Computed values

α-cristobalite SiO2(101) with 4.9 single silanols per nm², reaction O-H* + BMe3 → O-BMe2* + CH4 (first ligand exchange), 1.63 nm² cell; r2SCAN+rVV10; length of the new B-O bond in the product: 1.38 Å